r²SCAN+rVV10 predicts that HfSnS4 in P2/m (at 600 K) has a median v_g of heat-carrying phonons along the κ_max direction of 2.6 km/s and a κ-weighted median phonon lifetime for transport along the most conductive direction of 5.1 ps.
r²SCAN+rVV10 predicts that SiAsSe in Pnna, no. 52 (calculated at 300 K) has a median phonon group velocity (heat-carrying modes, minimum-κ direction) of 1.3 km/s and a median phonon lifetime (heat-carrying modes, minimum-κ direction) of 55 ps.